DFT results

tetragonal Al₂Rh [#123], shear strain of +2.25% between the [100] and [001] directions | PBE | mean nearest-neighbor separation 2.534 angstrom | shortest Al–neighbor distance in the first coordination shell 2.525 angstrom | longest Al bond length in the first coordination shell 3.016 angstrom
CdS [P63mc], on the lattice of CdSe | PBEsol | mean nearest-neighbor separation 2.627 angstrom | mean distance d_avg of the 4 nearest atoms from the S site 2.630 angstrom
trigonal Ge₅Pb₃ [#156], same cell size and shape as Sn₃Ge₅ | PBEsol | mean nearest-neighbor separation 2.525 angstrom | mean distance d_avg of the 4 nearest atoms from the Pb site 2.677 angstrom
orthorhombic CoCuSi₂ [#26], (001) plane strained biaxially by +2%, remaining dimensions unchanged | PBEsol | mean nearest-neighbor separation 2.296 angstrom | shortest Si–neighbor distance in the first coordination shell 2.259 angstrom | longest Si bond length in the first coordination shell 2.674 angstrom